First-principles data

Crystal & Space group & Functional & Result \\
\hline
Li16Cu5Al11 & I-43m & r²SCAN & chroma C* 52; redness a* 51; yellowness b* -12; least plasma energy over polarisations 5.29 eV; share of sunlight that a flat surface absorbs 28 %; transmittance of daylight through a film 10 nm thick 72 % \\
V3OsN & Pm-3m & r²SCAN & chroma C* 3; lightness L* 79; redness a* 0.00; yellowness b* -3; least plasma energy over polarisations 3.77 eV; ratio of the second-greatest to the greatest of the three principal plasma energies 1 \\
TiMn2 Laves phase & - & r²SCAN & chroma C* 3; lightness L* 79; redness a* 2; yellowness b* 2; least plasma energy over polarisations 1.15 eV; ratio of the second-greatest to the greatest of the three principal plasma energies 0.71 \\